Simulation summary

F_ad on free-standing ML 2H-WSe2 at 2% tensile biaxial strain was studied in HSE06 (remark: such sites, shapes and spins missed their lab check), where its μ_spin, net, at charge +1 equals 0.0 μ_B, its separation between the F atom and its closest neighbour, Se, for q = +1 equals 1.75 Å, its Δz of F above the outermost atomic plane (q = +1) equals 1.47 Å, its atomic charge of F by Bader partitioning, total charge +1 equals -0.61 e, its μ_spin, net, at charge 0 equals 1 μ_B and its separation between the F atom and its closest neighbour, Se, for q = 0 equals 1.99 Å.